Calculations on a H<sub>i</sub>-Ti<sub>Hf</sub> pair in baddeleyite-type HfO<sub>2</sub> (spin magnetic moments of 0 and 1 μB in charge states -1 and -2, respectively, metastable in charge state -1) with HISS (remark: one charge is never the lowest (negative U); the pair isn't bound at some charges; such barriers missed their lab check, and real ones can be far lower) yield a classical electron capture barrier at charge -1 from the configuration coordinate diagram of 0.33 eV and a Marcus barrier for conduction-band electron capture by the -1 charge state of 0.37 eV.

With HISS, we obtain for a v<sub>Ga</sub>-S<sub>O</sub> pair in β-Ga<sub>2</sub>O<sub>3</sub> (C2/m) (Ga site with 4 O neighbours at a mean 1.84 Å and O site with 3 Ga neighbours at a mean 1.87 Å, magnetic moment 0 μ_B at q = +1 and 1 μ_B at q = 0) (remark: one charge is never the lowest (negative U); the same atoms are lower as another defect; a lower electronic state was found; it has rearranged away from the named sites; the host also self-traps holes; such barriers missed their lab check, and real ones can be far lower) a classical h⁺ capture barrier (CCD curve crossing, q<sub>initial</sub> = 0) of 0.53 eV.

Calculations on Sc on Al's site next to a vacancy of Al in wurtzite AlN (P63mc) (net spin 2 μB at charge -1 and 1 μB at charge -2) with DD-r²SCAN (remark: from an extrapolated curve; such barriers missed their lab check, and real ones can be far lower) yield a classical electron capture barrier at charge -1 from the configuration coordinate diagram of 2.49 eV and a classical h⁺ capture barrier (CCD curve crossing, q<sub>initial</sub> = -2) of 1.67 eV.

With r2SCAN, we obtain for a v<sub>Zr</sub>-v<sub>O</sub> pair in HfZrO<sub>4</sub> (Pc) (O site, 2 Hf + 2 Zr neighbours at a mean 2.19 Å, net moment 0 μB at charge +2 and 1 μB at charge +1, metastable form at charge +1) (remark: a lower electronic state was found; one vibration describes it poorly; the carrier changes its orbital on the way; from an extrapolated curve; such barriers missed their lab check, and real ones can be far lower) a classical electron capture barrier at charge +2 from the configuration coordinate diagram of 0.00 eV.